DFT results

monoclinic Pr2Ta2O7Cl2 in C2/m, No. 12, T = 300 K
functional: r²SCAN
cubic forces at classical thermal displacements percent of harmonic: 13
four phonon percent of heat carrying phonons scattering: 5
tunnelling percent of conductivity: 5

Zr2FePtSb2 in I-42d, at 600 K
functional: r²SCAN
cubic forces at classical thermal displacements percent of harmonic: 17
four phonon percent of heat carrying phonons scattering: 6
tunnelling percent of conductivity: 6

Mo2Te3Se in P-6m2, at 300 K
functional: r²SCAN+rVV10
cubic forces at classical thermal displacements percent of harmonic: 14
four phonon percent of heat carrying phonons scattering: 3
tunnelling percent of conductivity: 0.00

trigonal SrMn2Sb2 in P-3m1, No. 164, T = 300 K
functional: r²SCAN+rVV10
cubic forces at classical thermal displacements percent of harmonic: 22
four phonon percent of heat carrying phonons scattering: 8
tunnelling percent of conductivity: 1

Ca3TaN3 in Cmcm, at 600 K
functional: r²SCAN
cubic forces at classical thermal displacements percent of harmonic: 22
four phonon percent of heat carrying phonons scattering: 16
tunnelling percent of conductivity: 13

monoclinic Ga2Ti7O6 in C2/m, No. 12, T = 300 K
functional: r²SCAN
cubic forces at classical thermal displacements percent of harmonic: 16
four phonon percent of heat carrying phonons scattering: 4
tunnelling percent of conductivity: 2

cubic Zn2TiO4 in Fd-3m, No. 227, T = 600 K
functional: r²SCAN
cubic forces at classical thermal displacements percent of harmonic: 24
four phonon percent of heat carrying phonons scattering: 18
tunnelling percent of conductivity: 19

wurtzite GaP in P63mc, No. 186, T = 600 K
functional: r²SCAN
cubic forces at classical thermal displacements percent of harmonic: 22
four phonon percent of heat carrying phonons scattering: 32
tunnelling percent of conductivity: 0.00

tetragonal CuAlGeTe4 in I-4, No. 82, T = 600 K
functional: r²SCAN+rVV10
cubic forces at classical thermal displacements percent of harmonic: 26
four phonon percent of heat carrying phonons scattering: 15
tunnelling percent of conductivity: 3

ullmannite-type BiIrSe, T = 300 K
functional: r²SCAN
cubic forces at classical thermal displacements percent of harmonic: 13
four phonon percent of heat carrying phonons scattering: 3
tunnelling percent of conductivity: 1

monoclinic La2Ni2O5 in C2/c, No. 15, T = 300 K
functional: r²SCAN+U
cubic forces at classical thermal displacements percent of harmonic: 16
four phonon percent of heat carrying phonons scattering: 9
tunnelling percent of conductivity: 17

Cd3ZnSe4 in P-43m, at 300 K
functional: r²SCAN+rVV10
cubic forces at classical thermal displacements percent of harmonic: 23
four phonon percent of heat carrying phonons scattering: 28
tunnelling percent of conductivity: 3